Relaxed structures from a DFT study of these cases:
- bulk polar (Pca21) Hf0.5Zr0.5O2; ordered alloy, stress-free
- bulk bcc Mo; stress-free
- a shorted capacitor of polar (Pca21) Hf0.5Zr0.5O2 (001) between Mo(110) electrodes; 8 cation planes thick, ordered alloy, bcc Mo strained to fit the film, abrupt single-domain model

They can include metastable forms, forms that only their symmetry keeps from distorting, and reference structures, such as a clean host or a free molecule. Many lattices were held, and may come from another functional. Learned potentials proposed many of the starting structures, and made any amorphous part.

A periodic stack of film and electrode (1 H, 24 Hf, 55 Mo, 96 O and 24 Zr atoms), relaxed in r2SCAN+rVV10 with its third lattice vector free:
200
Lattice="5.2453 0 0 0.0046 15.1053 0 1.4696 2.5407 31.6916" pbc="T T T"
Hf 5.128 4.999 0.058
O 0.794 1.594 0.571
O 3.411 5.983 0.637
O 3.407 11.026 0.649
O 0.778 11.63 0.723
O 3.471 0.967 0.755
O 0.836 6.598 0.811
O 1.438 3.961 1.1
O 4.034 8.583 1.147
O 4.072 3.602 1.204
O 1.393 9.074 1.165
O 4.034 13.618 1.17
O 1.391 14.114 1.17
Hf 0.195 2.58 2.438
Zr 2.787 4.999 2.466
Hf 0.191 7.684 2.491
Zr 2.807 10.037 2.457
Hf 0.192 12.685 2.466
Zr 2.822 15.014 2.5
O 1.954 1.641 3.125
O 4.591 0.922 3.194
O 4.557 5.98 3.168
O 1.934 6.683 3.212
O 4.579 11.002 3.184
O 1.957 11.729 3.167
O 3.859 3.611 3.703
O 1.209 3.985 3.671
O 3.872 8.646 3.715
O 1.239 9.047 3.727
O 3.894 13.657 3.725
O 1.244 14.063 3.721
Zr 2.477 2.619 4.986
Hf 5.091 4.965 4.98
Zr 2.472 7.664 5.023
Hf 5.091 9.995 5.007
Zr 2.479 12.681 5.018
Hf 5.108 15.024 5.008
O 3.326 0.893 5.645
O 0.706 1.633 5.68
O 3.339 5.939 5.67
O 0.702 6.664 5.708
O 3.334 10.96 5.68
O 0.701 11.7 5.691
O 4.046 3.592 6.24
O 1.403 4.002 6.227
O 1.404 14.063 6.247
O 4.046 8.621 6.272
O 1.395 9.036 6.272
O 4.049 13.657 6.253
Hf 5.437 2.644 7.509
Zr 2.807 4.986 7.523
Hf 5.442 7.668 7.545
Zr 2.819 9.997 7.55
Hf 5.436 12.691 7.526
Zr 2.809 15.049 7.52
O 4.59 0.926 8.176
O 1.958 1.678 8.17
O 4.581 5.961 8.215
O 1.961 6.708 8.202
O 4.587 10.984 8.226
O 1.973 11.737 8.164
O 3.884 3.604 8.775
O 1.237 4.019 8.776
O 3.896 8.622 8.818
O 1.252 9.045 8.82
O 3.891 13.671 8.763
O 1.248 14.076 8.758
Zr 2.462 2.645 10.044
Zr 2.498 12.673 10.038
Hf 5.11 15.043 10.011
Hf 5.083 4.976 10.053
Zr 2.462 7.669 10.101
Hf 5.085 9.978 10.083
O 3.319 0.899 10.657
O 0.685 1.66 10.695
O 3.31 5.925 10.716
O 0.674 6.701 10.73
O 3.335 10.955 10.738
O 0.689 11.727 10.652
O 4.026 3.591 11.312
O 1.379 4.017 11.315
O 4.054 13.672 11.269
O 1.411 14.08 11.264
O 4.018 8.621 11.366
O 1.387 9.057 11.387
Hf 5.45 12.678 12.48
Zr 2.829 15.069 12.514
Hf 5.429 2.631 12.557
Zr 2.809 4.958 12.601
Hf 5.429 7.665 12.612
Zr 2.844 9.995 12.679
O 1.982 1.694 13.144
O 2.034 11.82 13.056
O 4.602 5.905 13.231
O 1.962 6.714 13.201
O 4.708 10.938 13.224
O 4.629 15.971 13.162
O 3.88 3.532 13.849
O 3.961 13.631 13.784
O 1.282 14.064 13.788
O 1.234 3.993 13.861
O 3.921 8.558 13.899
O 1.24 9.021 13.961
H 3.143 10.708 14.92
Zr 2.477 12.732 14.929
Hf 5.052 15.007 15.045
Zr 2.398 2.596 15.093
Hf 5.018 4.905 15.11
Zr 2.403 7.56 15.13
Hf 5.007 9.936 15.178
O 3.232 15.878 15.548
O 5.855 1.641 15.583
O 3.201 5.771 15.621
O 0.963 11.571 15.644
O 5.86 6.635 15.758
O 1.312 13.987 16.257
O 3.921 3.465 16.418
O 1.219 3.975 16.433
O 3.874 8.492 16.403
O 3.946 13.55 16.404
O 1.299 8.945 16.565
O 4.287 10.932 17.03
Hf 5.499 12.528 17.393
Zr 2.718 15.048 17.523
Hf 5.364 2.516 17.578
Hf 5.324 7.571 17.642
Zr 2.756 4.728 17.677
Zr 2.811 9.778 17.76
O 2.02 1.816 17.882
O 4.626 15.779 17.938
O 4.104 6.094 18.113
O 1.667 11.334 18.449
O 1.458 6.239 18.474
O 1.234 13.936 18.735
Mo 2.048 2.17 20.014
Mo 5.943 10.202 20.127
Mo 4.757 15.815 20.054
Mo 4.366 3.44 20.2
Mo 1.455 4.816 20.182
Mo 4.022 6.174 20.224
Mo 1.309 7.574 20.192
Mo 3.047 11.699 20.229
Mo 3.683 8.889 20.263
Mo 2.48 14.436 20.34
Mo 5.304 13.034 20.353
Mo 5.868 2.74 22.29
Mo 2.99 4.126 22.33
Mo 5.409 5.507 22.338
Mo 2.07 9.625 22.348
Mo 1.084 15.153 22.326
Mo 3.471 16.511 22.305
Mo 2.547 6.863 22.365
Mo 4.963 8.233 22.378
Mo 4.478 10.963 22.357
Mo 1.596 12.318 22.353
Mo 3.973 13.742 22.371
Mo 2.055 2.084 24.491
Mo 4.433 3.442 24.507
Mo 1.573 4.791 24.521
Mo 3.98 6.174 24.537
Mo 6.38 7.559 24.537
Mo 3.033 11.664 24.534
Mo 5.407 13.042 24.532
Mo 2.518 14.425 24.517
Mo 4.901 15.818 24.498
Mo 3.505 8.92 24.561
Mo 5.88 10.285 24.552
Mo 5.851 2.763 26.709
Mo 3.008 4.135 26.721
Mo 5.396 5.46 26.739
Mo 2.515 6.828 26.703
Mo 4.899 8.212 26.739
Mo 3.955 13.722 26.675
Mo 6.379 15.115 26.67
Mo 3.497 16.472 26.666
Mo 2.077 9.652 26.767
Mo 4.443 10.997 26.755
Mo 1.567 12.355 26.756
Mo 4.891 15.692 28.719
Mo 2.151 17.223 28.725
Mo 6.407 7.551 28.817
Mo 3.593 8.87 28.768
Mo 5.364 13.136 28.803
Mo 4.474 3.332 28.949
Mo 3.921 6.047 28.913
Mo 3.023 11.85 28.934
Mo 2.459 14.412 28.921
Mo 1.441 4.654 28.967
Mo 5.864 10.184 28.986
O 2.821 7.499 30.182
O 5.624 6.243 30.308
O 4.865 11.715 30.297
O 2.193 16 30.427
O 2.116 10.88 30.513
O 4.791 16.852 30.461
Zr 3.918 10.194 31.633
Hf 6.548 12.54 31.649
Zr 3.902 15.248 31.632
Hf 6.539 17.527 31.61
Zr 4.048 5.084 31.685
